Calculated properties

Zr3Bi2Ga [Cmcm, orthorhombic] was studied in DFT-r2SCAN, where its E_form equals -0.4 eV atom⁻¹.
Within DFT-PBEsol, InB5P3As3 [Cm] is found to have an E_form of 0.0 eV atom⁻¹.